Computed values

slab model of the orthorhombic Pca21 ZrO₂ (101) surface (free-standing, 8 cation layers), polar axis c, at -3% biaxial strain, with 1 × (OH⁻ added on the positive face and H⁺ added on the negative face) per 35 Å² cell | r²SCAN+rVV10 (remark: not checked against measurements) | mean nearest-neighbor cation–anion distance in cation layer 7 from the polarization's positive face: 2.115 angstrom | mean nearest-neighbor cation–anion distance in cation layer 8 from the polarization's positive face: 2.068 angstrom
slab model of the orthorhombic Pca21 Hf₀.₅Zr₀.₅O₂ (101) surface (free-standing, 8 cation layers), polar axis c, Hf and Zr in alternate planes, with 1 × (OH⁻ added on the positive face and H⁺ added on the negative face) per 37 Å² cell | r²SCAN+rVV10 (remark: not checked against measurements) | mean nearest-neighbor cation–anion distance in cation layer 7 from the polarization's positive face: 2.134 angstrom | mean nearest-neighbor cation–anion distance in cation layer 8 from the polarization's positive face: 2.071 angstrom